Simulation summary

cubic Li$_{3}$VS$_{4}$ (P$\bar{4}$3m, no. 215)
functional: HSEsol
theoretical band gap E$_{g}$: 2.96 eV

hexagonal SbIn$_{2}$Bi$_{3}$ (P$\bar{6}$m2, no. 187)
functional: PBE
cell volume per atom: 32.4 Å3/atom